Calculated properties

Crystal & Symmetry & Case & Theory & Remark & Voronoi spin population of the atom [electrons] \\
\hline
diamond cubic Si & Fd-3m & interstitial Tc, charge 0, spin 1/2, about D2d symmetry, nucleus: Tc with 10 Si at 2.43 to 2.74 Å, part of the defect and with the most spin & r2SCAN on HSE06 geometries & sensitive to the k-mesh & 0.431 \\